HSE06 + SOC gives the GaP₀.₂₅Sb₀.₇₅/ZnSe₀.₆₂₅Te₀.₃₇₅ interface (substrate: InP(110)) a hole barrier from the first layer into the second of 1.021 eV, a calculated first layer's gap of 0.861 eV and a calculated second layer's gap of 1.740 eV.
a dielectric-dependent hybrid + SOC gives CaHf0.25Sn0.75O3/SrSn0.5Ti0.5O3 on CaHf0.25Sn0.75O3(001) a hole barrier from the first layer into the second of -0.413 eV, a calculated first layer's gap of 5.684 eV and a calculated second layer's gap of 5.215 eV.